DFT results

Task: estimate the PBEsol result for the band of the torsion of SH bonded to Mo (one mode per cell) at the reacting site after the step O-MoCl4* + H2S → O-MoCl3(SH)* + HCl (earlier: MoCl5 binds at O-H and loses Cl as HCl) on alpha-cristobalite SiO₂ (101) surface carrying 4.9 × 10¹⁴ single silanols/cm² (supercell cross-section 1.6 nm²) (remark: not checked against measurements; the product may have lower forms).
Answer: infrared intensity (per cell, field normal to the surface) 7.7 km/mol